First-principles data

compound; symmetry; method; formation enthalpy [eV atom⁻¹]
Li2GeWO6; R3; HSE06; -2.03
Li2PtN; P6/mmm; r²SCAN+rVV10; -0.37
Li2AuP; P6_3/mmc; r2SCAN; -0.65
ScMgAu3; I4mm; r2SCAN; -0.69